Simulation summary

10^20.05 cm⁻³ Ga-doped germanium grown at a temperature of 900 °C; VASP (PBEsol with hybrid band edges) (remark: in holes, at the solubility limit); log10 of the doping limit per cm³ 20.67
Cu2O with N impurities at 10^15.1 cm⁻³, grown at 900 °C under conditions corresponding to 0 on a scale from anion-poor (0) to anion-rich (1); our DFT code (r2SCAN) (remark: in holes, at the solubility limit); log10 of the doping limit per cm³ 20.28
GaSb with Cd impurities at 10^17.4 cm⁻³, grown at 600 °C under conditions corresponding to 0.5 on a scale from anion-poor (0) to anion-rich (1); VASP (PBEsol with hybrid band edges) (remark: in holes, at the solubility limit); log10 of the doping limit per cm³ 19.65
SiC (polytype 4H, dopant Ga, dopant concentration 10^17.4/cm³, growth temp. 1400 °C, anion share 0.5); VASP (PBEsol with hybrid band edges) (remark: in holes, at the solubility limit); log10 of the doping limit per cm³ 14.66
GaAs, doped with 10^19.2 cm⁻³ Zn, grown at 800 °C with anion share 0.94; HSE (33% exact exchange) defect energies in mass action (remark: in holes, at the solubility limit); log10 of the doping limit per cm³ 19.52
GaAs–40% GaP solid solution with 10^17.9 cm⁻³ Zn doping, grown at 1000 °C (anion share 0.7); VASP (PBEsol with hybrid band edges) (remark: in holes, at the solubility limit); log10 of the doping limit per cm³ 19.71
tantalum-doped MoSe2 containing 40 mol% MoS2, with a dopant concentration of 10^20.7 cm⁻³, after growth in 10^−4 bar of hydrogen at 1100 °C and anion share 0.3 followed by annealing at 675 °C; HSE06 defect energies in mass action (remark: hydrogen from H2 or its compound with the anion, whichever gives it the lower chemical potential; in holes, at the solubility limit); log10 of the doping limit per cm³ 20.88
GaAs with Be impurities at 10^18.45 cm⁻³, grown at 600 °C under conditions corresponding to 0.52 on a scale from anion-poor (0) to anion-rich (1); VASP (PBEsol with hybrid band edges) (remark: in holes, at the solubility limit); log10 of the doping limit per cm³ 19.57
BAs with Ge impurities at 10^17.9 cm⁻³, grown at 700 °C under conditions corresponding to 0.9 on a scale from anion-poor (0) to anion-rich (1); VASP (PBEsol) (remark: in holes, at the solubility limit); log10 of the doping limit per cm³ 17.85
WS2 with Ta impurities at 10^20.62 cm⁻³, grown at 1100 °C under conditions corresponding to 0.65 on a scale from anion-poor (0) to anion-rich (1); HSE06 defect energies in mass action (remark: in holes, at the solubility limit); log10 of the doping limit per cm³ 20.75
4H-SiC co-doped with Al (10^20.5 cm⁻³) and Ge (10^19.8 cm⁻³) and grown at 2200 °C with an anion share of 1; HSE06 defect energies in mass action (remark: in holes, at the solubility limit); log10 of the doping limit per cm³ 19.38
10^19.33 cm⁻³ Ga-doped Si–39 at.% Ge grown at a temperature of 900 °C; VASP (PBEsol) (remark: in holes, at the solubility limit); log10 of the doping limit per cm³ 20.56